Simulation summary

According to RPBE//rev-vdW-DF2, the reaction HCOOH* → HCO* + OH* on Mo(321) precovered with 3.6 N(CH3)2 per nm² (1.11 nm² cell) (remark: any barrier to entering the layer is left out; only an estimate, as no saddle converged) has an apparent activation barrier, referenced to the gas-phase reactant of 0.02 eV.

According to rev-vdW-DF2, the band of the P-P stretch of PH2 bonded to P (one mode per cell) at the reacting site after the step PH3(g) + H* → PH2* + H2(g) (at a surface P atom; with one H on each dimer) on H-covered In0.5Ga0.5P(001)-2×2 (1.3 nm² cell) (remark: not checked against measurements; the product may have lower forms) has an out-of-plane IR intensity per cell of 0.1 km/mol.